Simulation summary

Crystal & Space group & Functional & E$_g$ (PBE+SOC) [eV] \\
\hline
As2 Ca1 In2 & R$\bar{3}$m, No. 166 & PBE with spin-orbit coupling & 0.06 \\